DFT-HSE06 predicts that Be3ScN3 (P63/mmc) has a theoretical Eg of 2.47 eV.
DFT-HSE06 gives Bi2SeS2 (Pnma) a theoretical Eg of 1.63 eV.
optB86b-vdW predicts that tetragonal Nb₃Se₂ (I4/mmm) has a volume per atom of 19.5 Å³/atom.
a calculation of effective masses (r2SCAN on HSE06's structure, without spin-orbit coupling) gives Cu2AlBS4 (I-4) an energy separation between the highest and second-highest valence bands at the VBM k-point of 0.18 eV.
DFT-r2SCAN predicts that the (001) surface of ReAl2 (Immm) has an electron work function of 3.39 eV.
DFT-HSE06 gives rhombohedral Gd₃O(CO₃)₃(OH) (R32) a volume per atom of 11.1 Å³/atom.
DFT-r2SCAN gives the (110) face of orthorhombic YHfNi₂ (Amm2) (without spin polarization) a γ_surf of 1.43 J/m^2.
DFT-r2SCAN predicts that monoclinic CaMgAl₂Si₂N₆ (Pc) has a density ρ of 3.21 g/cm^3, an energy above the convex hull of competing phases of 27 meV atom⁻¹ and an E_coh of 5.55 eV atom⁻¹.
DFT-r2SCAN predicts that monoclinic Zr₁₂SnTa₂W₂O₃₆ (C2) has a total magnetic moment per atom of 0.00 μB/atom.
DFT-r2SCAN gives trigonal Li₂AcInSe₄ (P3₁21) a formation energy per atom of -1.47 eV atom⁻¹.
PET-MAD, on structures that it relaxed and DFT didn't predicts that the (111) face of tetragonal TcGa₂Al (P4₂/mnm) (remark: on (111), next to Tc) has a dissociative adsorption barrier of gas-phase CH₄ (MLIP, on MLIP-relaxed structures) of 0.34 eV, a CH₄ dissociation barrier from the adsorbed state, with energies and relaxed structures from a machine-learned interatomic potential of 0.69 eV and a transition-state energy ETS for dissociative adsorption of CH₄ (ML force field for both relaxation and energies) of 0.34 eV.
DFT-r2SCAN predicts that rhombohedral Ni₄ZnGa₆Ge₂ (R3̄m) has a total magnetic moment per atom of 0.00 μB/atom.
the study of adsorption in HSE06+D4 (starting from r2SCAN's structures) gives the (0001) face of rhombohedral Hf₂In₂C (R3̄m) an E_ads(H) from HSE06+D4 of 0.21 eV.
r2SCAN+rVV10 predicts that the (311̄) face of monoclinic Li₇BiS₂ (C2/m) has a γ_surf of 0.54 J/m^2.
r2SCAN+rVV10 predicts that In4SbSe3 (I4/mmm) has a formation energy per atom of -0.48 eV atom⁻¹.
DFT-r2SCAN predicts that monoclinic Ag₂Hg₂SiSe₃S₂ (P2₁) has a volume per atom of 25.0 Å³/atom.
DFT-r2SCAN gives the (001) face of tetragonal Ru₈Al₃Ge₄Si₃ (P4mm) (slab: large) a r²SCAN adsorption energy of CO of -0.56 eV.
DFT-r2SCAN gives the (111̄) face of monoclinic Rb₈WMo₈Sb₆TeO₄₈ (C2) a γ_surf of 0.49 J/m^2.
r2SCAN+rVV10 predicts that the (011) face of triclinic RbHTe₂O₆F₂ (P1) has a γ_surf of 0.25 J/m^2.
DFT-r2SCAN gives the (210) face of orthorhombic Ga₂SiO₄ (Pna2₁) a γ_surf of 0.61 J/m^2.
r2SCAN+rVV10 gives tetragonal KPd₂InGe (P4/nmm) a total magnetic moment per atom of 0.00 μB/atom.
r2SCANh gives monoclinic Cu₁₂Zn₆SnSi₅Te₁₂S₁₂ (C2) a theoretical Eg (with SOC) of 1.46 eV, a density ρ of 5.19 g/cm^3 and an energy above the convex hull of competing phases of 58 meV atom⁻¹.
DFT-r2SCAN gives monoclinic CsRbCa₂HfNb₂O₁₀ (P2₁) a formation energy per atom of -3.07 eV atom⁻¹.
DFT-r2SCAN gives the (001) face of tetragonal Y₄Si₂O₇S₃ (I4₁/amd) a H₂O adsorption energy E_ads from the exchange-correlation functional used in this trial of -1.16 eV.
DFT-r2SCAN predicts that FeNiSn (F-43m) has a site magnetic moment (max.) of 3.32 μB, a saturation magnetic polarisation Js of 0.91 T, an abs((N_↑ − N_↓)/(N_↑ + N_↓)) at EF of 24 % and an energy by which FM order is favored over the best competing order of 26 meV per magnetic atom.
DFT-r2SCAN gives orthorhombic TiTa₃Ni₁₂ (Fmm2) a formation energy per atom of -0.35 eV atom⁻¹.
DFT-HSE06 predicts that tetragonal FeGaN₂ (I4̄2d) has a theoretical minimum direct band gap of 3.45 eV and a theoretical Eg (with SOC) of 3.13 eV.
DFT-r2SCAN gives ZnW2N4 (Pmn21) a volume per atom of 11.1 Å³/atom.
r2SCAN+rVV10 gives rhombohedral Cs₂Ni₁₅Ir₃In₁₆Sb₄ (R3m) a volume per atom of 19.7 Å³/atom.
DFT-r2SCAN gives Co4NiPt4 (C2/m) a modulus of rigidity (G) of 81 GPa and a Young's modulus of elasticity of 217 GPa.
DFT-r2SCAN predicts that the (100) face of orthorhombic MnGa (Pnma) has a γ_surf of 1.17 J/m^2.
the study of adsorption in HSE06+D4 (starting from r2SCAN's structures) predicts that the (001) face of orthorhombic Ba₄Pd₂HfO₈ (Immm) (slab: large) has a HSE06-D4 adsorption energy of CO of -0.84 eV.